Computed values

(Li, Nb)-codoped w-GaN with Li on 4.17% and Nb on 4.17% of cation sites, fully relaxed, single Ga44Li2Nb2N48 SQS; HSE06 (remark: the same calculation in r2SCAN+rVV10 missed its lab check); optical dielectric constant normal to the c-axis 5.23; high-frequency dielectric constant parallel to the c axis 5.40